ωB97M-V/SMD//B3LYP-D4 gives the aqueous cleavage of the Ti-N bond of Ti(OH)3-NH2 (a cluster model of the oxidised surface of a nitride of Ti) by F⁻ (3 further explicit waters, etchant at 1 mol/L, a path on which the metal first binds the new group) (remark: this method missed its lab check; includes the metal's uptake of water; the metal may hold too few waters) a Gibbs energy of the reactant complex relative to the separated reactants (25 °C) of 5.1 kJ/mol, a Gibbs energy of the first transition state relative to the separated reactants (Ti-F forms, 25 °C) of 15.7 kJ/mol, a Gibbs energy of the intermediate relative to the separated reactants (with the bond whole and a new group other than water on the metal, 25 °C) of -24.6 kJ/mol, a Gibbs energy of the second transition state relative to the separated reactants (Ti-N breaks, 25 °C) of -1.3 kJ/mol and a Gibbs energy of the product complex relative to the separated reactants (25 °C) of -10.9 kJ/mol.

ωB97M-V/SMD//B3LYP-D4 gives Si-H bond cleavage in SiH(SiH$_{3}$)$_{2}$-H (Si cluster model) by aqueous F⁻ (3 further explicit waters, etchant at 1 mol/L, associative path) (remark: this method missed its lab check) a Gibbs energy of the reactant complex relative to the separated reactants (25 °C) of 34.9 kJ/mol, a Gibbs energy of the first transition state relative to the separated reactants (Si-F forms, 25 °C) of 66.4 kJ/mol, a Gibbs energy of the intermediate relative to the separated reactants (adduct, 25 °C) of 53.7 kJ/mol, a Gibbs energy of the second transition state relative to the separated reactants (Si-H breaks and H transfer, 25 °C) of 117.4 kJ/mol and a Gibbs energy of the product complex relative to the separated reactants (25 °C) of -8.8 kJ/mol.

PBE0-D3(BJ)/SMD//B3LYP-D4 predicts that the aqueous cleavage of the Si-O bond of Si(CH2SiH3)(OH)2-OSiH3 (a cluster model of a low-k film or a silane's monolayer) by water (3 further explicit waters, in pure water, associative path) (remark: this method missed its lab check) has a Gibbs energy of the reactant complex relative to the separated reactants (25 °C) of 8.4 kJ/mol, a Gibbs energy of the intermediate relative to the separated reactants (adduct, 25 °C) of 96.1 kJ/mol and a Gibbs energy of the product complex relative to the separated reactants (25 °C) of 21.9 kJ/mol.

r²SCAN-D4/SMD//B3LYP-D4 predicts that the aqueous cleavage of the Ge-O bond of GeH3-OH by H3PO4 (3 further explicit waters, etchant at 1 mol/L, associative path) (remark: this method missed its lab check) has a Gibbs energy of the reactant complex relative to the separated reactants (25 °C) of 10.1 kJ/mol, a Gibbs energy of the first transition state relative to the separated reactants (Ge-O forms and 2 H transfers, 25 °C) of 46.1 kJ/mol, a Gibbs energy of the intermediate relative to the separated reactants (adduct, 25 °C) of 47.8 kJ/mol and a Gibbs energy of the second transition state relative to the separated reactants (Ge-O breaks and H transfer, 25 °C) of 43.6 kJ/mol.

LC-ωPBE-D3(BJ)/SMD//B3LYP-D4 predicts that the aqueous Si(OH)F$_{2}$-OSiH$_{3}$ + F⁻ reaction (Si–O cleavage, SiO$_{2}$ cluster model) (no further explicit waters, etchant at 1 mol/L, associative path) (remark: this method missed its lab check; with so few waters the separated reactants lie too high, so the etchant seems too reactive) has a Gibbs energy of the reactant complex relative to the separated reactants (25 °C) of -57.0 kJ/mol, a Gibbs energy of the first transition state relative to the separated reactants (Si-F forms and H transfer, 25 °C) of -24.9 kJ/mol, a Gibbs energy of the intermediate relative to the separated reactants (adduct, 25 °C) of -88.8 kJ/mol, a Gibbs energy of the second transition state relative to the separated reactants (Si-O breaks and H transfer, 25 °C) of 9.4 kJ/mol and a Gibbs energy of the product complex relative to the separated reactants (25 °C) of -42.8 kJ/mol.

ωB97M-V/C-PCM//B3LYP-D4 gives the Si–N scission of a water-solvated silicon nitride cluster (SiF$_{3}$-NHSiH$_{3}$) by HF in combination with the H$_{3}$O⁺ cation (3 further explicit waters, etchant at 1 mol/L, its parts already together, associative path) (remark: this method missed its lab check) a Gibbs energy of the reactant complex relative to the separated reactants (25 °C) of 39.1 kJ/mol, a Gibbs energy of the first intermediate relative to the separated reactants (adduct, 25 °C) of 51.9 kJ/mol and a Gibbs energy of the second intermediate relative to the separated reactants (adduct, 25 °C) of -24.2 kJ/mol.

ωB97M-V/C-PCM//B3LYP-D4 gives the aqueous cleavage of the B-O bond of B(OH)2-OPO(OH)2 (a cluster model of borophosphosilicate glass) by HF with H3O⁺ (3 further explicit waters, etchant at 1 mol/L, its parts already together, associative path) (remark: this method missed its lab check) a Gibbs energy of the reactant complex relative to the separated reactants (25 °C) of 2.3 kJ/mol, a Gibbs energy of the first transition state relative to the separated reactants (B-F forms, 25 °C) of 42.7 kJ/mol, a Gibbs energy of the intermediate relative to the separated reactants (adduct, 25 °C) of 1.2 kJ/mol, a Gibbs energy of the second transition state relative to the separated reactants (B-O breaks, 25 °C) of 7.9 kJ/mol and a Gibbs energy of the product complex relative to the separated reactants (25 °C) of -13.4 kJ/mol.

ωB97M-V/C-PCM//B3LYP-D4 gives the oxidation of the In–As bond in the InAs cluster model InCl$_{2}$(H$_{2}$O)-AsH$_{2}$ by Br$_{2}$ in aqueous solution (3 further explicit waters, etchant at 1 mol/L, one-step oxidation) (remark: this method missed its lab check; includes the metal's uptake of water; the metal may hold too few waters) a Gibbs energy of the reactant complex relative to the separated reactants (25 °C) of 17.4 kJ/mol and a Gibbs energy of the product complex relative to the separated reactants (25 °C) of -184.9 kJ/mol.

LC-ωPBE-D3(BJ)/SMD//B3LYP-D4 predicts that the wet-etch step in which aqueous H$_{2}$O$_{2}$ breaks the V-O bond of the V$_{2}$O$_{5}$ cluster model VO(OH)$_{2}$-OVO(OH)$_{2}$ while keeping its own O-O bond (3 further explicit waters, etchant at 1 mol/L, a path on which the metal first binds the new group) (remark: this method missed its lab check; includes the metal's uptake of water; the metal may hold too few waters; forms with a further bridge, which can be much lower, were left out) has a Gibbs energy of the reactant complex relative to the separated reactants (25 °C) of 30.3 kJ/mol, a Gibbs energy of the first transition state relative to the separated reactants (V-O forms, 25 °C) of 46.4 kJ/mol, a Gibbs energy of the first intermediate relative to the separated reactants (with the bond whole and a new group other than water on the metal, 25 °C) of 38.6 kJ/mol, a Gibbs energy of the second intermediate relative to the separated reactants (with the bond whole and a new group other than water on the metal, 25 °C) of 26.2 kJ/mol, a Gibbs energy of the third transition state relative to the separated reactants (V-O forms and H transfer, 25 °C) of 45.0 kJ/mol and a Gibbs energy of the third intermediate relative to the separated reactants (with the bond whole and a new group other than water on the metal, 25 °C) of -2.7 kJ/mol.

r²SCAN-D4/SMD//B3LYP-D4 predicts that the aqueous Si(OSiH$_{3}$)F$_{2}$-OSiH$_{3}$ + H$_{2}$F$_{3}$⁻ reaction (Si–O cleavage, SiO$_{2}$ cluster model) (3 further explicit waters, etchant at 1 mol/L, associative path) (remark: this method missed its lab check) has a Gibbs energy of the reactant complex relative to the separated reactants (25 °C) of 16.0 kJ/mol, a Gibbs energy of the first transition state relative to the separated reactants (Si-F forms and H transfer, 25 °C) of 25.3 kJ/mol, a Gibbs energy of the first intermediate relative to the separated reactants (adduct, 25 °C) of -2.0 kJ/mol, a Gibbs energy of the second transition state relative to the separated reactants (Si-F forms and 2 H transfers, 25 °C) of 19.1 kJ/mol, a Gibbs energy of the second intermediate relative to the separated reactants (adduct, 25 °C) of -10.6 kJ/mol and a Gibbs energy of the third intermediate relative to the separated reactants (adduct, 25 °C) of -9.6 kJ/mol.

ωB97M-V/SMD//B3LYP-D4 predicts that the reaction of H$_{3}$PO$_{4}$ with Ga(OH)$_{2}$(H$_{2}$O)–AsH$_{2}$ (model compound for GaAs) that cleaves the Ga–As linkage in aqueous solution (3 further explicit waters, etchant at 1 mol/L, a path on which the metal first binds the new group) (remark: this method missed its lab check; includes the metal's uptake of water; the metal may hold too few waters) has a Gibbs energy of the reactant complex relative to the separated reactants (25 °C) of -16.2 kJ/mol, a Gibbs energy of the first transition state relative to the separated reactants (Ga-O forms, 25 °C) of 9.5 kJ/mol, a Gibbs energy of the first intermediate relative to the separated reactants (with the bond whole and a new group other than water on the metal, 25 °C) of -35.5 kJ/mol, a Gibbs energy of the second transition state relative to the separated reactants (2 H transfers, 25 °C) of 37.5 kJ/mol, a Gibbs energy of the second intermediate relative to the separated reactants (with the bond whole and a new group other than water on the metal, 25 °C) of 4.7 kJ/mol and a Gibbs energy of the product complex relative to the separated reactants (25 °C) of -17.0 kJ/mol.

LC-ωPBE-D3(BJ)/SMD//B3LYP-D4 gives Si–O bond cleavage in the silicon oxynitride cluster model Si(OSiH$_{3}$)$_{2}$(NH$_{2}$)-OSiH$_{3}$ by HF$_{2}$⁻ in aqueous solution (3 further explicit waters, etchant at 1 mol/L, associative path) (remark: this method missed its lab check) a Gibbs energy of the reactant complex relative to the separated reactants (25 °C) of 39.6 kJ/mol, a Gibbs energy of the first intermediate relative to the separated reactants (adduct, 25 °C) of -18.6 kJ/mol, a Gibbs energy of the second transition state relative to the separated reactants (Si-F forms, 25 °C) of 16.5 kJ/mol, a Gibbs energy of the second intermediate relative to the separated reactants (adduct, 25 °C) of -32.5 kJ/mol, a Gibbs energy of the third transition state relative to the separated reactants (Si-O breaks, 25 °C) of 43.0 kJ/mol and a Gibbs energy of the product complex relative to the separated reactants (25 °C) of -10.1 kJ/mol.

ωB97M-V/C-PCM//B3LYP-D4 predicts that the aqueous cleavage of the P-O bond of PO(OH)2-OSi(OH)3 (a cluster model of phosphosilicate glass) by OH⁻ (3 further explicit waters, etchant at 1 mol/L, direct path with no adduct) (remark: this method missed its lab check) has a Gibbs energy of the reactant complex relative to the separated reactants (25 °C) of -97.3 kJ/mol, a Gibbs energy of the transition state relative to the separated reactants (P-O forms, P-O breaks and H transfer, 25 °C) of 30.8 kJ/mol and a Gibbs energy of the product complex relative to the separated reactants (25 °C) of -96.2 kJ/mol.

LC-ωPBE-D3(BJ)/SMD//B3LYP-D4 gives the aqueous cleavage of the Ge-H bond of Ge(SiH3)F2-H (a cluster model of SiGe) by water (3 further explicit waters, in pure water, associative path) (remark: this method missed its lab check) a Gibbs energy of the reactant complex relative to the separated reactants (25 °C) of 22.1 kJ/mol, a Gibbs energy of the first transition state relative to the separated reactants (Ge-O forms and H transfer, 25 °C) of 62.1 kJ/mol, a Gibbs energy of the intermediate relative to the separated reactants (adduct, 25 °C) of 30.9 kJ/mol, a Gibbs energy of the second transition state relative to the separated reactants (Ge-H breaks and H transfer, 25 °C) of 121.8 kJ/mol and a Gibbs energy of the product complex relative to the separated reactants (25 °C) of 5.5 kJ/mol.

PBE0-D3(BJ)/SMD//B3LYP-D4 gives Zn–O scission by HF$_{2}$⁻(aq) in a cluster model of In, Ga, Zn or Sn oxide such as IGZO or ITO (Zn(OH)(H$_{2}$O)$_{2}$–OSn(OH)$_{3}$) (3 further explicit waters, etchant at 1 mol/L, a path on which the metal first binds the new group) (remark: this method missed its lab check; includes the metal's uptake of water; the metal may hold too few waters; forms with a further bridge, which can be much lower, were left out) a Gibbs energy of the reactant complex relative to the separated reactants (25 °C) of -83.3 kJ/mol, a Gibbs energy of the first transition state relative to the separated reactants (Zn-F forms, 25 °C) of -72.9 kJ/mol, a Gibbs energy of the first intermediate relative to the separated reactants (with the bond whole and a new group other than water on the metal, 25 °C) of -108.5 kJ/mol, a Gibbs energy of the second transition state relative to the separated reactants (Zn-F forms, 25 °C) of -87.4 kJ/mol, a Gibbs energy of the second intermediate relative to the separated reactants (with the bond whole and a new group other than water on the metal, 25 °C) of -103.4 kJ/mol and a Gibbs energy of the third transition state relative to the separated reactants (Zn-O breaks, 25 °C) of -69.6 kJ/mol.

LC-ωPBE-D3(BJ)/SMD//B3LYP-D4 predicts that the aqueous cleavage of the Ge-Si bond of GeH-Si at a corner of a ten-atom cage cut from silicon and capped with H, as on a (111) face, with Si elsewhere (a cluster model of SiGe) by F⁻ (3 further explicit waters, etchant at 1 mol/L, direct path with no adduct) (remark: this method missed its lab check) has a Gibbs energy of the reactant complex relative to the separated reactants (25 °C) of 32.2 kJ/mol, a Gibbs energy of the first transition state relative to the separated reactants (Ge-F forms, Ge-O forms and Ge-Si breaks, 25 °C) of 189.9 kJ/mol, a Gibbs energy of the intermediate relative to the separated reactants (with the bond broken and a new group on the center, 25 °C) of 180.9 kJ/mol, a Gibbs energy of the second transition state relative to the separated reactants (H transfer, 25 °C) of 188.5 kJ/mol and a Gibbs energy of the product complex relative to the separated reactants (25 °C) of 86.1 kJ/mol.

LC-ωPBE-D3(BJ)/SMD//B3LYP-D4 predicts that the aqueous cleavage of the Si-C bond of SiF-CH2 at a corner of the cage Si4(CH2)6, whose other corners bear H (a cluster model of SiC) by OH⁻ (3 further explicit waters, etchant at 1 mol/L, associative path) (remark: this method missed its lab check) has a Gibbs energy of the reactant complex relative to the separated reactants (25 °C) of 36.4 kJ/mol, a Gibbs energy of the first transition state relative to the separated reactants (Si-O forms, 25 °C) of 91.4 kJ/mol, a Gibbs energy of the intermediate relative to the separated reactants (adduct, 25 °C) of 66.1 kJ/mol, a Gibbs energy of the second transition state relative to the separated reactants (Si-C breaks and H transfer, 25 °C) of 136.7 kJ/mol and a Gibbs energy of the product complex relative to the separated reactants (25 °C) of -68.8 kJ/mol.

r²SCAN-D4/SMD//B3LYP-D4 gives Ge–Ge bond rupture on H₂O attack in aqueous medium (germanium represented by the cluster Ge(GeH$_{3}$)$_{2}$(OH)–GeH$_{3}$) (3 further explicit waters, in pure water, direct path with no adduct) (remark: this method missed its lab check) a Gibbs energy of the reactant complex relative to the separated reactants (25 °C) of 10.7 kJ/mol, a Gibbs energy of the intermediate relative to the separated reactants (with the bond broken and a new group on the center, 25 °C) of 121.2 kJ/mol and a Gibbs energy of the product complex relative to the separated reactants (25 °C) of 18.3 kJ/mol.

r²SCAN-D4/SMD//B3LYP-D4 predicts that OH⁻-induced Ge–Ge cleavage of GeH$_{2}$(GeH$_{3}$)-GeH$_{3}$ in water (cluster model for Ge) (3 further explicit waters, etchant at 1 mol/L, direct path with no adduct) (remark: this method missed its lab check) has a Gibbs energy of the reactant complex relative to the separated reactants (25 °C) of 33.0 kJ/mol, a Gibbs energy of the intermediate relative to the separated reactants (with the bond broken and a new group on the center, 25 °C) of 87.0 kJ/mol, a Gibbs energy of the second transition state relative to the separated reactants (H transfer, 25 °C) of 94.8 kJ/mol and a Gibbs energy of the product complex relative to the separated reactants (25 °C) of 36.2 kJ/mol.

ωB97M-V/C-PCM//B3LYP-D4 predicts that hydrolytic Si–N scission mediated by aqueous H$_{3}$PO$_{4}$ in a Si(NH$_{2}$)F$_{2}$-NHSiH$_{3}$ cluster representing silicon nitride (3 further explicit waters, etchant at 1 mol/L, associative path) (remark: this method missed its lab check) has a Gibbs energy of the reactant complex relative to the separated reactants (25 °C) of 45.1 kJ/mol, a Gibbs energy of the first transition state relative to the separated reactants (Si-O forms, 25 °C) of 50.9 kJ/mol, a Gibbs energy of the first intermediate relative to the separated reactants (adduct, 25 °C) of -14.8 kJ/mol, a Gibbs energy of the second transition state relative to the separated reactants (Si-O forms, 25 °C) of 8.8 kJ/mol, a Gibbs energy of the second intermediate relative to the separated reactants (adduct, 25 °C) of -11.9 kJ/mol and a Gibbs energy of the third transition state relative to the separated reactants (2 H transfers, 25 °C) of 16.0 kJ/mol.

ωB97M-V/SMD//B3LYP-D4 predicts that the aqueous cleavage of the Si-O bond of Si(CH3)3-OSi(OH)3 (a cluster model of a silylated oxide or low-k film) by water (helped by NH4⁺) (3 further explicit waters, etchant at 1 mol/L, direct path with no adduct) (remark: this method missed its lab check) has a Gibbs energy of the reactant complex relative to the separated reactants (25 °C) of 19.7 kJ/mol, a Gibbs energy of the transition state relative to the separated reactants (Si-O forms, Si-O breaks and 2 H transfers, 25 °C) of 127.7 kJ/mol and a Gibbs energy of the product complex relative to the separated reactants (25 °C) of 36.8 kJ/mol.

r²SCAN-D4/SMD//B3LYP-D4 gives Ge–F bond cleavage in Ge(OH)$_{3}$-F by H$_{3}$PO$_{4}$ in aqueous solution (3 further explicit waters, etchant at 1 mol/L, associative path) (remark: this method missed its lab check) a Gibbs energy of the reactant complex relative to the separated reactants (25 °C) of 5.9 kJ/mol, a Gibbs energy of the first transition state relative to the separated reactants (Ge-O forms and 2 H transfers, 25 °C) of 20.0 kJ/mol, a Gibbs energy of the intermediate relative to the separated reactants (adduct, 25 °C) of -12.4 kJ/mol, a Gibbs energy of the second transition state relative to the separated reactants (Ge-F breaks and H transfer, 25 °C) of 25.6 kJ/mol and a Gibbs energy of the product complex relative to the separated reactants (25 °C) of 15.6 kJ/mol.

r²SCAN-D4/SMD//B3LYP-D4 predicts that the reaction of HCl with In(OH)$_{2}$(H$_{2}$O)–NHIn(OH)$_{2}$(H$_{2}$O) (model compound for InN) that cleaves the In–N linkage in aqueous solution (3 further explicit waters, etchant at 1 mol/L, its parts already together, a path on which the metal first binds the new group) (remark: this method missed its lab check; includes the metal's uptake of water; the metal may hold too few waters; forms with a further bridge, which can be much lower, were left out) has a Gibbs energy of the reactant complex relative to the separated reactants (25 °C) of -85.4 kJ/mol, a Gibbs energy of the intermediate relative to the separated reactants (with the bond whole and a new group other than water on the metal, 25 °C) of -100.7 kJ/mol, a Gibbs energy of the second transition state relative to the separated reactants (In-N breaks, 25 °C) of -44.2 kJ/mol and a Gibbs energy of the product complex relative to the separated reactants (25 °C) of -97.6 kJ/mol.

ωB97M-V/SMD//B3LYP-D4 predicts that the aqueous GaF$_{2}$(H$_{2}$O)-OGa(OH)$_{2}$(H$_{2}$O) + OH⁻ reaction (Ga–O cleavage, Ga$_{2}$O$_{3}$ cluster model) (3 further explicit waters, etchant at 1 mol/L, hydrolysis) (remark: this method missed its lab check; includes the metal's uptake of water; the metal may hold too few waters; forms with a further bridge, which can be much lower, were left out) has a Gibbs energy of the reactant complex relative to the separated reactants (25 °C) of -73.6 kJ/mol, a Gibbs energy of the transition state relative to the separated reactants (Ga-O breaks, 25 °C) of -43.0 kJ/mol and a Gibbs energy of the product complex relative to the separated reactants (25 °C) of -53.4 kJ/mol.